Simulation summary

At the r2SCAN+rVV10 level, H-covered Mo(100) at a coverage of 10.1 H atoms/nm², starting from the clean surface (surface area of 0.79 nm² per cell) (remark: from a provisional projection; r2SCAN+rVV10's magnetism here may be an artefact) shows an average H–Mo ICOHP of added H bonded to 2 Mo of -2.22 eV and an avg. H-Mo bond order from ICOBI, added H on 2 Mo of 0.35.